crystal & space group & method & result \\
\hline
CaHo$_2$S$_4$ & Pnma & r2SCAN meta-GGA & density-of-states mass of conduction electrons 0.57 m_e; effective density of states for electrons at room temperature 1.1e+19 per cm³; gap to the next-higher conduction band 0.25 eV; effective mass of holes 0.81 m_e; hole density-of-states effective mass 1.3 m_e; effective density of states at the valence band edge at room temperature 3.8e+19 per cm³ \\
ZnFe$_3$(P$_2$O$_7$)$_2$ & P2$_1$/c & r2SCAN+U & density-of-states mass of conduction electrons 0.41 m_e; effective density of states for electrons at room temperature 6.7e+18 per cm³; separation between the lowest conduction band and the next one of the same spin 0.12 eV; E$_{CBM}$(opposite spin) − E$_{CBM}$ 0.05 eV; hole density-of-states effective mass 19 m_e; effective density of states at the valence band edge at room temperature 2.1e+21 per cm³ \\
Pb$_6$(BAs$_4$O$_{16}$)(AsO$_4$) & P-4 & r2SCAN meta-GGA & density-of-states mass of conduction electrons 1.6 m_e; effective density of states for electrons at room temperature 4.9e+19 per cm³; gap to the next-higher conduction band 0.05 eV; effective mass of holes 4.2 m_e; hole density-of-states effective mass 6.7 m_e; effective density of states at the valence band edge at room temperature 4.3e+20 per cm³ \\
BaCuO2 & Cmcm & r2SCAN meta-GGA & density-of-states mass of conduction electrons 6.4 m_e; effective density of states for electrons at room temperature 4.1e+20 per cm³; separation between the lowest conduction band and the next one of the same spin 0.33 eV; effective mass of holes 12 m_e; hole density-of-states effective mass 19 m_e; effective density of states at the valence band edge at room temperature 2.1e+21 per cm³ \\
Ag2Sc2GeO6 & C2/m & r2SCAN meta-GGA & density-of-states mass of conduction electrons 0.67 m_e; effective density of states for electrons at room temperature 1.4e+19 per cm³; gap to the next-higher conduction band 1.36 eV; effective mass of holes 1.6 m_e; hole density-of-states effective mass 1.6 m_e; effective density of states at the valence band edge at room temperature 5e+19 per cm³ \\
C$_5$H$_{13}$ClN$_2$O$_2$ & P2$_1$ & r2SCAN+rVV10 & density-of-states mass of conduction electrons 7.3 m_e; effective density of states for electrons at room temperature 5e+20 per cm³; gap to the next-higher conduction band 0.07 eV; effective mass of holes 17 m_e; hole density-of-states effective mass 14 m_e; effective density of states at the valence band edge at room temperature 1.4e+21 per cm³ \\
Na$_2$AmIO$_6$ & R-3 & r2SCAN meta-GGA & density-of-states mass of conduction electrons 4.1 m_e; effective density of states for electrons at room temperature 2.1e+20 per cm³; separation between the lowest conduction band and the next one of the same spin 1.34 eV; E$_{CBM}$(opposite spin) − E$_{CBM}$ 1.02 eV; effective mass of holes 4.5 m_e; hole density-of-states effective mass 7.4 m_e \\
CaCoGe$_2$O$_6$ & C2/c & r2SCAN+U & density-of-states mass of conduction electrons 0.39 m_e; effective density of states for electrons at room temperature 6.2e+18 per cm³; separation between the lowest conduction band and the next one of the same spin 0.91 eV; effective mass of holes 14 m_e; hole density-of-states effective mass 10 m_e; effective density of states at the valence band edge at room temperature 7.9e+20 per cm³ \\
LaO(O$_2$) & Cmcm & r2SCAN meta-GGA & density-of-states mass of conduction electrons 5.8 m_e; effective density of states for electrons at room temperature 3.5e+20 per cm³; separation between the lowest conduction band and the next one of the same spin 0.15 eV; effective mass of holes 4.5 m_e; hole density-of-states effective mass 6.3 m_e; effective density of states at the valence band edge at room temperature 3.9e+20 per cm³ \\
Na$_3$Y$_2$CrO$_6$ & C2/m & r2SCAN+U & density-of-states mass of conduction electrons 3.0 m_e; effective density of states for electrons at room temperature 1.3e+20 per cm³; separation between the lowest conduction band and the next one of the same spin 0.04 eV; E$_{CBM}$(opposite spin) − E$_{CBM}$ 0.50 eV; effective mass of holes 7.0 m_e; hole density-of-states effective mass 9.6 m_e \\
Rb$_2$CuHgF$_6$ & I4/mmm & r2SCAN meta-GGA & density-of-states mass of conduction electrons 1.6 m_e; effective density of states for electrons at room temperature 4.9e+19 per cm³; separation between the lowest conduction band and the next one of the same spin 2.17 eV; E$_{CBM}$(opposite spin) − E$_{CBM}$ 0.68 eV; effective mass of holes 2.7 m_e; hole density-of-states effective mass 2.0 m_e \\
AgZnFeF6 & P-31c & r2SCAN+U & density-of-states mass of conduction electrons 47 m_e; effective density of states for electrons at room temperature 8.2e+21 per cm³; separation between the lowest conduction band and the next one of the same spin 0.00 eV; effective mass of holes 8.8 m_e; hole density-of-states effective mass 15 m_e; effective density of states at the valence band edge at room temperature 1.5e+21 per cm³ \\
YInWO$_6$ & P4$_2$nm & r2SCAN meta-GGA & density-of-states mass of conduction electrons 2.3 m_e; effective density of states for electrons at room temperature 8.8e+19 per cm³; gap to the next-higher conduction band 0.40 eV; effective mass of holes 2.5 m_e; hole density-of-states effective mass 2.4 m_e; effective density of states at the valence band edge at room temperature 9.6e+19 per cm³ \\
Na$_2$Li$_2$ZrSe$_4$ & C2/m & r2SCAN meta-GGA & density-of-states mass of conduction electrons 1.3 m_e; effective density of states for electrons at room temperature 3.8e+19 per cm³; gap to the next-higher conduction band 1.16 eV; effective mass of holes 0.71 m_e; hole density-of-states effective mass 2.1 m_e; effective density of states at the valence band edge at room temperature 7.6e+19 per cm³ \\
Ca$_2$AgNpO$_6$ & C2/m & r2SCAN meta-GGA & density-of-states mass of conduction electrons 7.8 m_e; effective density of states for electrons at room temperature 5.5e+20 per cm³; separation between the lowest conduction band and the next one of the same spin 1.09 eV; effective mass of holes 2.9 m_e; hole density-of-states effective mass 5.9 m_e; effective density of states at the valence band edge at room temperature 3.6e+20 per cm³ \\
SrLa$_2$Se$_4$ & I-42d & r2SCAN+rVV10 & density-of-states mass of conduction electrons 0.75 m_e; effective density of states for electrons at room temperature 1.6e+19 per cm³; gap to the next-higher conduction band 0.01 eV; effective mass of holes 0.90 m_e; hole density-of-states effective mass 3.4 m_e; effective density of states at the valence band edge at room temperature 1.6e+20 per cm³ \\
SrScBS$_4$ & P2$_1$/m & r2SCAN meta-GGA & density-of-states mass of conduction electrons 1.4 m_e; effective density of states for electrons at room temperature 4.3e+19 per cm³; gap to the next-higher conduction band 0.49 eV; effective mass of holes 0.78 m_e; hole density-of-states effective mass 1.2 m_e; effective density of states at the valence band edge at room temperature 3.4e+19 per cm³ \\
PrY$_3$V$_4$O$_{16}$ & C222 & r2SCAN meta-GGA & density-of-states mass of conduction electrons 1.2 m_e; effective density of states for electrons at room temperature 3.3e+19 per cm³; gap to the next-higher conduction band 0.35 eV; effective mass of holes 4.8 m_e; hole density-of-states effective mass 6.4 m_e; effective density of states at the valence band edge at room temperature 4.1e+20 per cm³ \\
Ga$_2$Si$_2$O$_7$ & P2$_1$/c & r2SCAN meta-GGA & density-of-states mass of conduction electrons 0.41 m_e; effective density of states for electrons at room temperature 6.5e+18 per cm³; gap to the next-higher conduction band 1.80 eV; effective mass of holes 6.5 m_e; hole density-of-states effective mass 16 m_e; effective density of states at the valence band edge at room temperature 1.6e+21 per cm³ \\
Na$_5$H$_7$Se$_4$O$_{18}$ & P-1 & r2SCAN meta-GGA & density-of-states mass of conduction electrons 0.60 m_e; effective density of states for electrons at room temperature 1.2e+19 per cm³; gap to the next-higher conduction band 1.04 eV; effective mass of holes 12 m_e; hole density-of-states effective mass 14 m_e; effective density of states at the valence band edge at room temperature 1.3e+21 per cm³ \\
RbHgClF$_2$ & P4/mmm & r2SCAN meta-GGA & density-of-states mass of conduction electrons 0.30 m_e; effective density of states for electrons at room temperature 4.1e+18 per cm³; effective mass of holes 0.68 m_e; hole density-of-states effective mass 1.3 m_e; effective density of states at the valence band edge at room temperature 3.6e+19 per cm³; energy offset between the first and second valence bands 0.10 eV \\
Tb$_7$CoI$_{12}$ & R-3 & r2SCAN+rVV10 & density-of-states mass of conduction electrons 5.0 m_e; effective density of states for electrons at room temperature 2.8e+20 per cm³; gap to the next-higher conduction band 0.28 eV; effective mass of holes 2.5 m_e; hole density-of-states effective mass 6.6 m_e; effective density of states at the valence band edge at room temperature 4.2e+20 per cm³ \\
Na$_2$MnZr$_2$S$_6$ & C2/m & r2SCAN meta-GGA & density-of-states mass of conduction electrons 1.7 m_e; effective density of states for electrons at room temperature 5.7e+19 per cm³; separation between the lowest conduction band and the next one of the same spin 0.00 eV; effective mass of holes 4.7 m_e; hole density-of-states effective mass 6.0 m_e; effective density of states at the valence band edge at room temperature 3.6e+20 per cm³ \\
NaGa$_2$Br$_3$ & I4/mmm & r2SCAN+rVV10 & density-of-states mass of conduction electrons 0.87 m_e; effective density of states for electrons at room temperature 2e+19 per cm³; gap to the next-higher conduction band 0.20 eV; effective mass of holes 0.44 m_e; hole density-of-states effective mass 1.7 m_e; effective density of states at the valence band edge at room temperature 5.7e+19 per cm³ \\
RbTl$_2$ReF$_8$ & P2/m & r2SCAN meta-GGA & density-of-states mass of conduction electrons 15 m_e; effective density of states for electrons at room temperature 1.4e+21 per cm³; separation between the lowest conduction band and the next one of the same spin 0.82 eV; hole density-of-states effective mass 21 m_e; effective density of states at the valence band edge at room temperature 2.4e+21 per cm³; energy separation to the next valence band of the same spin 0.13 eV \\
Ag6Si2O7 & P21 & r2SCAN meta-GGA & density-of-states mass of conduction electrons 0.59 m_e; effective density of states for electrons at room temperature 1.1e+19 per cm³; gap to the next-higher conduction band 0.40 eV; effective mass of holes 4.1 m_e; hole density-of-states effective mass 3.1 m_e; effective density of states at the valence band edge at room temperature 1.4e+20 per cm³ \\
C$_9$H$_6$O$_8$Pb$_2$ & P-1 & r2SCAN+rVV10 & density-of-states mass of conduction electrons 4.3 m_e; effective density of states for electrons at room temperature 2.3e+20 per cm³; gap to the next-higher conduction band 0.07 eV; effective mass of holes 6.1 m_e; hole density-of-states effective mass 9.5 m_e; effective density of states at the valence band edge at room temperature 7.4e+20 per cm³ \\
C$_{17}$H$_{12}$F$_3$NO$_2$ & P-1 & r2SCAN+rVV10 & density-of-states mass of conduction electrons 6.3 m_e; effective density of states for electrons at room temperature 4e+20 per cm³; gap to the next-higher conduction band 0.00 eV; effective mass of holes 5.8 m_e; hole density-of-states effective mass 7.6 m_e; effective density of states at the valence band edge at room temperature 5.3e+20 per cm³ \\
Ca4TeSe3 & P2/c & r2SCAN+rVV10 & density-of-states mass of conduction electrons 0.95 m_e; effective density of states for electrons at room temperature 2.3e+19 per cm³; gap to the next-higher conduction band 0.00 eV; effective mass of holes 0.67 m_e; hole density-of-states effective mass 0.70 m_e; effective density of states at the valence band edge at room temperature 1.5e+19 per cm³ \\
C$_8$H$_{12}$CuN$_6$O$_6$ & P-1 & r2SCAN+rVV10 & density-of-states mass of conduction electrons 8.9 m_e; effective density of states for electrons at room temperature 6.6e+20 per cm³; separation between the lowest conduction band and the next one of the same spin 0.11 eV; E$_{CBM}$(opposite spin) − E$_{CBM}$ 0.11 eV; effective mass of holes 43 m_e; hole density-of-states effective mass 12 m_e \\
NaCaZnScSi4O12 & C2 & r2SCAN meta-GGA & density-of-states mass of conduction electrons 0.46 m_e; effective density of states for electrons at room temperature 7.9e+18 per cm³; gap to the next-higher conduction band 0.29 eV; effective mass of holes 4.7 m_e; hole density-of-states effective mass 6.6 m_e; effective density of states at the valence band edge at room temperature 4.2e+20 per cm³ \\
CsGaGeSe$_3$ & Cmcm & r2SCAN+rVV10 & density-of-states mass of conduction electrons 0.48 m_e; effective density of states for electrons at room temperature 8.4e+18 per cm³; gap to the next-higher conduction band 0.20 eV; effective mass of holes 0.32 m_e; hole density-of-states effective mass 0.69 m_e; effective density of states at the valence band edge at room temperature 1.4e+19 per cm³ \\